DFT results

| Crystal | Space group | System | Functional | Remark | Result |
|---|---|---|---|---|---|
| ordered ScVGe₀.₅Si₀.₅ | P4mm | neutral Sc vacancy (9-fold site), 24-atom simulation cell, with respect to the elemental phases | DFT-LDA | doubtful: it includes the strain energy of another functional's geometry | formation energy 3.73 eV |
| Y₂NiAl₈ intermetallic | P4/mmm | neutral Al vacancy (site 3 of 3), 33-atom simulation cell, with respect to the elemental phases | r²SCAN+SOC | - | formation energy 1.61 eV |
| TaWSi4 | P4/mmm | (110) surface, 9.1 Å film | DFT-LDA | - | density of states within about 0.2 eV of the Fermi level 0.618 states/eV per atom |
| zirconium tungsten molybdenum sulfide (ZrWMo₂S₈) | P3m1 | neutral S vacancy (site 4 of 8), 36-atom simulation cell, with respect to the elemental phases | r²SCAN+rVV10 | - | formation energy 3.58 eV |